compound	system	theory	remark	orders of magnitude by which uptake on Mo(110) is faster than on SiO$_2$ at 250 °C
bare Mo(110) versus amorphous SiO2 with 4.1 OH per nm²	initial uptake of MoO2Cl2 after the inhibitor bis(dimethylamino)dimethylsilane (100 Pa; a layer with a one-molecule gap in each cell wherever it stays), precursor at 10 Pa	transition-state theory on r2SCAN+rVV10 (no better than guessing on published processes)	this method missed its lab check on sticking probabilities; first steps on ideal surfaces, not a film's selectivity; one patch of a glass that a learned potential made; the slab has a lower form; this approach missed its lab check on selectivity; uptake on Mo(110) is rough	5.3